Computed values

Calculations on δ-Al3Ni2 with LDA yield a density of states within about 0.2 eV of the Fermi energy of 0.259 states/eV per atom.
With GGA-PBE, we obtain for the (100) TaTiSi2 surface [Immm, orthorhombic] (7.1 Å thick layer) a density of states within about 0.2 eV of the Fermi energy of 0.650 states/eV per atom.
With rev-vdW-DF2, we obtain for a (110)-oriented film of AlRu (film thickness ~12 Å) a density of states within about 0.2 eV of the Fermi energy of 0.886 states/eV per atom.
With r²SCAN, we obtain for the (100) AuPd surface [P4/nmm, tetragonal] (4.3 Å thick layer) a density of states within about 0.2 eV of the Fermi energy of 0.979 states/eV per atom.
Calculations on the (10-10) surface of α-Ta2C [P-3m1] (8.0 Å film) with r²SCAN yield a density of states within about 0.2 eV of the Fermi energy of 0.757 states/eV per atom.
With revPBE, we obtain for the (11-20) surface of Ag3In [P-6m2] (9.2 Å film) a density of states within about 0.2 eV of the Fermi energy of 0.350 states/eV per atom.
With GGA-PBE, we obtain for the (10-10) NiAs-type CrSb surface (13.9 Å thick layer) a density of states within about 0.2 eV of the Fermi energy of 0.514 states/eV per atom, a spin polarization P close to the Fermi level of 43.66 % and a largest atomic spin magnetic moment of 3.062 Bohr magnetons.
With GGA-PBE, we obtain for the (111) vacancy-ordered double perovskite WCs2Cl6 surface (6.1 Å thick layer) (remark: doubtful: the average over energy may be far from the value at the Fermi level itself, and can even change the other way) a density of states within about 0.2 eV of the Fermi energy of 1.563 states/eV per atom.
With GGA-PBE, we obtain for the (110) B2 AlIr surface [Pm-3m, cubic] (16.9 Å thick layer) a density of states within about 0.2 eV of the Fermi energy of 0.242 states/eV per atom.
Calculations on a (111)-oriented film of Fe (film thickness ~8 Å) with PW91 yield a density of states within about 0.2 eV of the Fermi energy of 1.175 states/eV per atom, a spin polarization P close to the Fermi level of 13.03 % and a largest atomic spin magnetic moment of 2.741 Bohr magnetons.
With GGA-PBEsol, we obtain for the (010) VTiO4 surface [Cmmm, orthorhombic] (6.5 Å thick layer) a density of states within about 0.2 eV of the Fermi energy of 0.245 states/eV per atom, a spin polarization P close to the Fermi level of 97.39 % and a largest atomic spin magnetic moment of 0.969 Bohr magnetons.
Calculations on the (100) NiPtGe surface [Pmmn, orthorhombic] (7.0 Å thick layer) with GGA-PBEsol yield a density of states within about 0.2 eV of the Fermi energy of 0.698 states/eV per atom.
Calculations on a sheet of TaWS2Se2 [Cm] (2 layers) with r²SCAN yield a density of states within about 0.2 eV of the Fermi energy of 0.480 states/eV per atom.
Calculations on NiLaBP [P4/nmm, tetragonal] with GGA-PBE yield a density of states within about 0.2 eV of the Fermi energy of 0.346 states/eV per atom.
With LDA, we obtain for fcc Ir [Fm-3m, cubic] a density of states within about 0.2 eV of the Fermi energy of 0.968 states/eV per atom and a mean Fermi speed of 7.571 10⁵ m/s.
Calculations on a (111) film of Ta (about 10 Å thick) with GGA-PBE yield a density of states within about 0.2 eV of the Fermi energy of 1.251 states/eV per atom.
With r²SCAN, we obtain for the (100) surface of Nb2CN [Imm2] (8.9 Å film) a density of states within about 0.2 eV of the Fermi energy of 0.560 states/eV per atom.
Calculations on the (11-20) NiAs-type LaI surface (6.0 Å thick layer) with r2SCAN+rVV10 yield a density of states within about 0.2 eV of the Fermi energy of 1.052 states/eV per atom.
With GGA-PBEsol, we obtain for the (11-20) Fe2AsI surface [P-6m2, hexagonal] (5.6 Å thick layer) (remark: doubtful) a density of states within about 0.2 eV of the Fermi energy of 0.662 states/eV per atom and a spin polarization P close to the Fermi level of -46.15 %.
Calculations on a (001)-oriented film of CoP (thickness ≈ 11 Å, As substituted for the outermost P) with GGA-PBE yield a density of states within about 0.2 eV of the Fermi energy of 0.455 states/eV per atom.
Calculations on the (101) tetragonal Fe2BaAs2 surface (11.4 Å thick layer) with LDA (remark: doubtful) yield a density of states within about 0.2 eV of the Fermi energy of 1.211 states/eV per atom.
Calculations on HfGe2 [Cmcm, orthorhombic] with LDA yield a density of states within about 0.2 eV of the Fermi energy of 0.265 states/eV per atom.
Calculations on a (010)-oriented film of TiSi (thickness ≈ 12 Å, Ta substituted for the outermost Ti) with GGA-PBEsol yield a density of states within about 0.2 eV of the Fermi energy of 0.659 states/eV per atom.
Calculations on the (10-10) Al3NbTi2 surface [P-3m1, trigonal] (3.9 Å thick layer) with GGA-PBE yield a density of states within about 0.2 eV of the Fermi energy of 1.053 states/eV per atom.
With GGA-PBEsol, we obtain for the (100) surface of Hf5NbN6 [C2/m] (4.7 Å film) a density of states within about 0.2 eV of the Fermi energy of 0.566 states/eV per atom.
Calculations on the (001) η-Sn4Au surface [Ccce, orthorhombic] (6.7 Å thick layer) with rev-vdW-DF2 yield a density of states within about 0.2 eV of the Fermi energy of 0.548 states/eV per atom.
With RPBE, we obtain for L10 NiFe [P4/mmm] a density of states within about 0.2 eV of the Fermi energy of 0.586 states/eV per atom, a mean Fermi speed of 4.972 10⁵ m/s, a spin polarization P close to the Fermi level of -41.68 % and a largest atomic spin magnetic moment of 2.565 Bohr magnetons. In experiments on Fe0.5Ni0.5 (alloy, Fm-3m), the ordered moment is 2.6 μB (for Fe, neutron diffraction and magnetometry).
With RPBE, we obtain for the (111) surface of Co [Fm-3m] (4.0 Å film) (remark: doubtful) a density of states within about 0.2 eV of the Fermi energy of 3.002 states/eV per atom.
With GGA-PBEsol, we obtain for the (110) VTiGe2Si2 surface [F222, orthorhombic] (6.2 Å thick layer) a density of states within about 0.2 eV of the Fermi energy of 0.614 states/eV per atom.
With GGA-PBE, we obtain for the (110) surface of WGe2 [I4/mmm] (7.0 Å film) a density of states within about 0.2 eV of the Fermi energy of 0.632 states/eV per atom.
Calculations on the (001) face-centered cubic Rh surface (15.2 Å thick layer) with GGA-PBEsol yield a density of states within about 0.2 eV of the Fermi energy of 1.455 states/eV per atom.
Calculations on the (11-20) Ga2CO surface [P3m1, trigonal] (5.0 Å thick layer) with PBE+D3(BJ) (remark: doubtful) yield a density of states within about 0.2 eV of the Fermi energy of 0.177 states/eV per atom.